DFT results

When a defect pair of a Mg substitutional on Al and a Mg substitutional on Al in corundum (Al2O3) (charge 0, spin 1, about Ci symmetry, nucleus: Al with 6 O at 1.83 to 1.98 Å, 1.96 Å from the atom with the most spin, mean of 2 alike) is calculated with r2SCAN on HSE06 geometries (remark: the isotropic part lacks core polarization), the isotropic hyperfine parameter a for ²⁷Al is -6.09 MHz and the b(²⁷Al) = (A∥ − A_iso)/2 is 0.36 MHz.

We ran hybrid DFT (HSE06) on a defect pair of a Hf substitutional on Al and a S substitutional on N in AlN (charge +1, spin 1/2, about Cs symmetry, nucleus: Al with 4 N at 1.86 to 1.96 Å, 2.83 Å from the atom with the most spin) (remark: the isotropic part lacks core polarization) and found that its isotropic hyperfine parameter a for ²⁷Al is 21.3 MHz and its b(²⁷Al) = (A∥ − A_iso)/2 is 0.43 MHz.